titanium monosilicide (space group Cmmm, no. 65), -1.5% biaxial strain in the (001) plane by DFT-PBE (remark: without LO-TO splitting) => highest Γ-point phonon frequency 353 cm-1
chromium orthoniobate (space group Cmcm, no. 63) by SevenNet-0 (machine-learned potential) (remark: without LO-TO splitting) => highest Γ-point phonon frequency 911 cm-1
ordered W0.5Mo0.5N (space group P3m1, no. 156), at 2 GPa by DFT-PBEsol => volumetric change -0.504 %
Ge5SiN8 (space group F-43m), +1.5% uniaxial strain along [111] by PBE+D3(BJ) => effective mass of electrons 0.37 m₀